DFT results

Q: What does B3LYP-D4/C-PCM with no outer waters give for aqueous [Pd(C2H8N2)2]²⁺ (square planar, singlet, ligand bound by 4 amine N; ligand, in any protonation state: ethylenediamine)?
A: The bond length from Pd to the ligand's amine N is 2.067 Å.